Computed values

Formula & System & Theory & Remark & Reacting Ta-O distance at the transition state [Å] & Reacting N-Si distance at the transition state [Å] & Reacting Ta-N distance at the transition state [Å] & Reacting O-Si distance at the transition state [Å] \\
\hline
methylated amorphous SiO2 (a model of SiOCH), with 2.8 Si-CH3 and 1.4 OH per nm² & reaction [C2H3O2]* + Ta(NMe2)5 → NMe2* + [C2H3O2]Ta(NMe2)4 (Ta(NMe2)5 = pentakis(dimethylamido)tantalum) at a full inhibitor layer of acetic acid (bound by AcOH + OH* → C2H3O2* + H2O; 0.7 per nm²), 1.45 nm² cell & r²SCAN+rVV10 & one patch of a glass that a learned potential made; the slab may have a lower form & 2.47 & 1.89 & 2.35 & 2.23 \\